First-principles data

At the LAK on r²SCAN geometries level, an O atom (bonded to 3 In and 1 Ga; to 2 In and 1 Ga without the defect; 3.25 Å from the defect) at an O vacancy holding one H (charge -1; as H on metal; the missing O was bonded to 2 In and 1 Ga; nearest metals Ga at 1.6 Å, In at 1.9 Å, In at 2.4 Å, In at 3.1 Å and Ga at 3.1 Å) in amorphous ternary oxide containing indium and gallium in a mole ratio of 2 to 1 (remark: such values missed their lab check; a learned potential made the glass; metals trap two of the electrons, and in HSE06 such forms are almost never as stable as charge +1) shows a ¹⁷O quadrupole coupling constant (C_Q) of 2.84 MHz. At the HSE06 on r²SCAN geometries level, an O atom (bonded to 1 In, 1 Ga and 2 Zn; to 1 In, 1 Ga and 1 Zn without the defect; 2.50 Å from the defect) at an O vacancy (charge +2; the missing O was bonded to 4 Zn; nearest metals Zn at 2.0 Å, Zn at 2.1 Å, Zn at 2.1 Å, Zn at 2.3 Å and Ga at 3.3 Å) in amorphous In-Ga-Zn oxide (In:Ga:Zn = 5:1:6) (remark: such values missed their lab check; a learned potential made the glass) shows a ¹⁷O quadrupole coupling constant (C_Q) of -2.62 MHz. According to r2SCAN, an O atom (bonded to 3 Ga; 3.24 Å from the defect) at an O vacancy holding one H (charge -1; as H on metal; the missing O was bonded to 1 In and 2 Ga; nearest metals Ga at 1.7 Å, In at 1.8 Å, Ga at 2.2 Å, Ga at 3.2 Å and Ga at 3.3 Å) in amorphous ternary oxide containing indium and gallium in a mole ratio of 1 to 5 (remark: such values missed their lab check; a learned potential made the glass; metals trap two of the electrons, and in HSE06 such forms are almost never as stable as charge +1) has a ¹⁷O quadrupole coupling constant (C_Q) of 4.81 MHz and an asymmetry parameter of the nuclear quadrupole interaction of 0.53. At the r2SCAN level, an O atom (bonded to 3 Ga; to 1 In and 2 Ga without the defect; 3.70 Å from the defect) at an O vacancy with one H 3.4 Å away (charge -1; as H on metal; the missing O was bonded to 3 In and 1 Ga; the metals nearest to the vacant site are Ga at 1.5 Å, Zn at 1.9 Å, Ga at 2.2 Å, Zn at 3.2 Å and Ga at 3.3 Å) in a-InGaZnO4 (remark: such values missed their lab check; a learned potential made the glass; metals trap two of the electrons, and in HSE06 such forms are almost never as stable as charge +1) shows a ¹⁷O quadrupole coupling constant (C_Q) of 4.51 MHz and an asymmetry parameter of the nuclear quadrupole interaction of 0.34. According to r2SCAN, an O atom (bonded to 2 In and 2 Zn; 2.99 Å from the defect) at interstitial H (charge -1; as H on metal; nearest metals Zn at 1.6 Å, Zn at 1.8 Å, Zn at 2.5 Å, In at 2.9 Å and Zn at 3.3 Å) in amorphous In-Zn oxide (In:Zn = 1:2) (remark: such values missed their lab check; a learned potential made the glass; usually not the lowest form at this charge) has a ¹⁷O quadrupole coupling constant (C_Q) of 1.45 MHz and an asymmetry parameter of the nuclear quadrupole interaction of 0.49. At the LAK on r²SCAN geometries level, an O atom (bonded to 3 In; 2.96 Å from the defect) at interstitial H (charge -1; as H on metal; nearest metals In at 1.8 Å, In at 2.0 Å, Ga at 3.2 Å, Zn at 3.3 Å and Ga at 3.5 Å) in amorphous In-Ga-Zn oxide (In:Ga:Zn = 3:1:1) (remark: such values missed their lab check; a learned potential made the glass; usually not the lowest form at this charge) shows a ¹⁷O quadrupole coupling constant (C_Q) of 5.46 MHz. At the LAK on r²SCAN geometries level, an O atom (bonded to 1 In, 2 Ga and 1 Zn; to 2 Ga and 1 Zn without the defect; 2.00 Å from the defect) at an O vacancy with one H 3.3 Å away (charge -1; as H on metal; the missing O was bonded to 2 Ga and 1 Zn; the metals nearest to the vacant site are In at 1.5 Å, Ga at 1.8 Å, Zn at 2.1 Å, In at 3.2 Å and Ga at 3.3 Å) in amorphous In-Ga-Zn oxide (In:Ga:Zn = 1:2:1) (remark: such values missed their lab check; a learned potential made the glass; metals trap two of the electrons, and in HSE06 such forms are almost never as stable as charge +1) shows a ¹⁷O quadrupole coupling constant (C_Q) of 3.30 MHz. According to LAK on r²SCAN geometries, an O atom (bonded to 1 In and 2 Ga; 2.76 Å from the defect) at interstitial H (charge -1; as H on metal; nearest metals Ga at 1.5 Å, In at 2.7 Å, Ga at 2.8 Å, Ga at 3.5 Å and Ga at 3.6 Å) in amorphous ternary oxide containing indium and gallium in a mole ratio of 1 to 2 (remark: such values missed their lab check; a learned potential made the glass; usually not the lowest form at this charge; includes a lasting rearrangement of the glass) has a ¹⁷O quadrupole coupling constant (C_Q) of 6.13 MHz.